Computed values

According to HISS, Ga4N2PAs [I-42m] has a computed band gap of 0.35 eV.
According to r2SCAN, CsRb3S2 [P-4m2] has a V/N of 40.8 Å^3/atom.
According to BEEF-vdW, CuAlSn2O6 [R3] has a V/N of 11.4 Å^3/atom.
According to GW (G₀W₀@r2SCAN), ordered In0.5Al0.5P [P3m1] has a computed band gap of 2.30 eV. In experiments on In0.5Al0.5P (alloy, F-43m), the smallest direct gap is 2.61 eV (film, 6e+17 carriers per cm³, p-type cladding layer in laser structure, photoreflectance).
At the r2SCAN level, SrCaZrPbO6 [R3] (uniaxial strain ε = +0.8% along [1-100]) shows an energy relative to the unstrained structure of 0.514 meV per atom and an applied uniaxial stress (σ > 0 for tension) of 1.462 GPa.
According to LDA, ordered SrTa0.5Nb0.5F7 [Pm] (remark: doubtful: it includes the strain energy of another functional's geometry) has a ΔHf of -3.74 eV atom⁻¹.
At the r2SCAN level, GaB2N2P [I-4m2] (at 3 GPa) shows a volumetric strain of -1.345 %.
At the r2SCAN+D3(BJ) level, WTi3SSe7 [P3m1] shows a ΔHf of -1.05 eV atom⁻¹.
According to PBEsol, ordered RhCd0.5Zn1.5 [Cmmm] has an average DOS within approximately ±0.2 eV of the Fermi level of 0.319 states/eV per atom, a polycrystalline shear modulus in the Voigt-Reuss-Hill approximation of 59.05 GPa, a Hill Young's modulus EH of 156.9 GPa, a ν_VRH of 0.328, a speed of sound (longitudinal, polycrystalline) of 4.800 km/s and a polycrystalline shear wave velocity of 2.427 km/s.
According to LDA, MgMn3SeTe3 [C2] has a highest spin moment of any atom of 3.875 μ_B.
According to r2SCAN, YTiZr [P3m1] (in the YScZr lattice) has an in-plane ρλ product of 11.28 10⁻¹⁶ Ω m² and a c-axis resistivity–mean free path product of 16.46 10⁻¹⁶ Ω m².
At the LDA level, KNaCdS2 [P2/c] shows a CBM effective mass of 0.29 m_0.
According to HSE06, BaMgB2O5 [C2] (+1% biaxial strain in the (100) plane, other dimensions held) has a mean NN distance of 1.581 angstrom, a minimum first-shell distance around Ba of 2.725 angstrom and a maximum distance from Ba to its first-shell neighbors of 3.131 angstrom.
At the evGW@r2SCAN level, BaMg2P2O8 [R-3] shows a computed Eg (direct) of 9.197 eV.
At the LDA level, ordered Sn0.25Si0.75 [P-3m1] (in the GeSi3 lattice) shows a wavenumber of the lowest-lying optical phonon at the Brillouin zone centre (negative if imaginary) of 36.46 cm⁻¹.
At the HSEsol level, ScRhNiHg [F-43m] shows a computed band gap of 0.00 eV.